DFT results

r2SCAN meta-GGA predicts that MnS (I4/mmm) has a calculated energy band gap of 1.9 eV. HSE06 hybrid DFT predicts that Rb2SrBr4 (I4/mmm) has a calculated energy band gap of 5.1 eV. HSE06 hybrid DFT predicts that LuYO2I2 (P4mm) has a calculated energy band gap of 4.3 eV. HSE06 hybrid DFT gives SiNBr (Pca21) a calculated energy band gap of 5.8 eV. r2SCAN meta-GGA predicts that Co2SnSe4 (P-42m) has a calculated energy band gap of 0.2 eV. r2SCAN meta-GGA predicts that Tl2CdSnS4 (I-42m) has a calculated energy band gap of 1.3 eV. HSE06 hybrid DFT gives AgCoS2 (P63/mmc) a calculated energy band gap of 1.2 eV. HSE06 hybrid DFT predicts that Cs2TlInCl6 (Fm-3m) has a calculated energy band gap of 3.2 eV.